BiSb$_3$SeTe$_5$ (space group Pm, no. 6) | PET-OMat-S+D3(BJ) (machine-learned potential) | Voigt–Reuss–Hill shear modulus 16.21 GPa | Hill-averaged Young's modulus 42.04 GPa | ν$_{VRH}$ 0.297